{"compound": "Hf2N2O", "space_group": "P2, monoclinic", "method": "DFT-LDA", "remark": "doubtful: it includes the strain energy of another functional's geometry", "energy relative to the P2/c order [meV/atom]": 2.290}
{"compound": "LuTaO4 (lutetium tantalate)", "space_group": "Pnc2, orthorhombic", "method": "GGA-PBE", "energy relative to the P2/c order [meV/atom]": 31.33}